SnSi2As4 (space group P-42m, #111), Al at the Sn position (AlSn), site fraction 1/4 / DFT (PBEsol) / density of states within about 0.4 eV of the Fermi level: 0.244 states/eV per atom